Computed values

With BEEF-vdW, we obtain for triclinic In5SnBiSb2Te (P1) a G_VRH of 14.56 GPa, an aggregate Young's modulus Y (VRH) of 37.43 GPa, a largest normal-mode wavenumber at the simulation cell's Brillouin-zone center of 169.0 cm⁻¹, a Voigt-Reuss-Hill Poisson ratio ν_VRH of 0.285, a longitudinal wave speed cL in a polycrystal of 2.991 km/s and a polycrystalline transverse sound velocity of 1.640 km/s.

With DFT (PBEsol), we obtain for Mg2RuH6 (Fm-3m) a compression modulus of 82 GPa.

With HISS, we obtain for Y2AgC (R-3m) a N(E) within ~0.2 eV of EF of 0.779 states/eV per atom and a ⟨vF⟩ of 3.507 10⁵ m/s.

Calculations on trigonal MgZn3Se3Te (P3m1) with MN15-L yield a calculated minimum direct energy gap of 1.264 eV.

Calculations on CsAlSe2 (C2/c) with optB88-vdW yield a hole effective mass mh* harmonically averaged over directions of 1.504 m₀.

With DFT (PBEsol), we obtain for tetragonal AlScN2 (P-4m2) (remark: doubtful) a κL along the c axis at 300 K of 57.08 W/(m·K).

Calculations on half-Heusler TiPdSn with HSE06 hybrid DFT yield a calculated energy band gap of 0.8 eV.

With EAM (force field), we obtain for tetragonal Mg4PdAl (I422) a G_VRH of 8.89 GPa, an aggregate Young's modulus Y (VRH) of 25.40 GPa, a C11 of 62.47 GPa, a C12 of 62.16 GPa, a C13 of 47.71 GPa and a C33 of 96.47 GPa.

With r2SCAN+rVV10, we obtain for tetragonal Ta4CoSi (I422) a calculated energy band gap of 0.0 eV.

With PET-MAD-S 1.6 (machine-learned potential), we obtain for Mg3WN3 (Cmcm) a compression modulus of 117 GPa.

With PET-MAD-S 1.6 (machine-learned potential), we obtain for SrMg2H6 (P-31m) (-0.75% biaxial strain in the (11-20) plane) a volume of 13 Å³/atom.

With MEAM (force field), we obtain for C15 TiCo2 (under +1.8% shear between [001] and [110]) a lowest zone-centre optic mode frequency (negative when imaginary) of 92.28 cm⁻¹.

Calculations on rhombohedral BaMg2As2O8 (R-3) (at a pressure of 4.5 GPa) with r2SCAN+D4 yield a lowest zone-centre optic mode frequency (negative when imaginary) of 107.5 cm⁻¹, an average high-frequency dielectric constant of 3.108, a zero-frequency electronic refractive index (directional average) of 1.763 and an extraordinary minus ordinary refractive index of -0.020.

With BLYP, we obtain for TiGeO4 (Cmmm) (-1.5% uniaxial strain along [001]) a calculated energy band gap of 1.1 eV.

Calculations on tetragonal MgZnGeSe4 (I-4) with DSH yield a calculated minimum direct energy gap of 3.440 eV.

With HSE06 hybrid DFT, we obtain for K2AgSbO4 (I-4) (-1% biaxial strain in the (001) plane) a volume of 19 Å³/atom.

Calculations on tetragonal LaY2Sn (P4/mmm) with r2SCAN+D3(BJ)-ATM yield a N(E) within ~0.2 eV of EF of 1.205 states/eV per atom.

Calculations on cubic LiTiRhPb (F-43m) with BLYP yield a Voigt-Reuss-Hill Poisson ratio ν_VRH of 0.365, a longitudinal wave speed cL in a polycrystal of 3.975 km/s, a polycrystalline transverse sound velocity of 1.833 km/s and a θD from elastic constants of 238.2 K.

With PET-OMat-S (machine-learned potential), we obtain for cubic HfAuGa (F-43m) an E_form of -0.5 eV/atom.

With HISS, we obtain for CrB-type ScSi (-1% uniaxial strain parallel to [010]) a volume of 18 Å³/atom.

With r2SCAN meta-GGA, we obtain for tetragonal BaPtCd3 (I4mm) (remark: doubtful) a cell parameter along the c axis of 12.58 Å.

Calculations on tetragonal CoGe2 (I4/mcm) with DFT (PBEsol) yield a volume of 14 Å³/atom.

Calculations on monoclinic Ca2Au2Ga (C2/m) with r2SCAN+D4+SOC yield a N(E) within ~0.4 eV of EF of 0.443 states/eV per atom.

Calculations on tetragonal LaNaOS (P4/nmm) with DFT (PBEsol) yield a static k value of 21.

Calculations on cubic Ba3AsCl3 (Pm-3m) with DFT (PBEsol) (remark: doubtful: two programs disagree under PBEsol) yield an average lattice thermal conductivity at 300 K of 1.959 W/(m·K) and a directionally averaged lattice thermal conductivity at 300 K without isotope scattering of 1.965 W/(m·K).

With HSE06 hybrid DFT, we obtain for tetragonal PbGeTe4 (I422) (+0.5% (001) biaxial strain) a N(E) within ~0.2 eV of EF of 0.085 states/eV per atom, an E_strain of 0.433 meV/atom and an average in-plane normal stress (+ tensile, − compressive) of 0.459 GPa.

Calculations on orthorhombic SeO2 (P2_12_12_1) with DFT-LDA (remark: doubtful: it includes the strain energy of another functional's geometry) yield an E_form of -0.9 eV/atom. Experiment gives SeO2 (P42/mbc) a formation enthalpy of -225.35 kJ/mol (298 K).

With TASK, we obtain for rhombohedral BaGa2As2O7 (R32) an effective mass of electrons of 1.73 m₀.

Calculations on hexagonal AgCuGa2O4 (P-6m2) (-3.6% (0001) biaxial strain) with LDA+U yield an E_strain of 32.08 meV/atom and an average in-plane normal stress (+ tensile, − compressive) of -13.48 GPa.

With DFT (PBEsol), we obtain for rhombohedral Ba2ScBiO6 (R-3) (+2% (0001) biaxial strain) (remark: without LO-TO splitting) a highest optical phonon frequency at Γ of 662 cm⁻¹.

With DFT (PBEsol), we obtain for orthorhombic CsRbAu2O4 (Amm2) a static k value of 7.

With HSE06 hybrid DFT, we obtain for monoclinic LuSbO4 (P2/c) a lowest zone-centre optic mode frequency (negative when imaginary) of 101.2 cm⁻¹.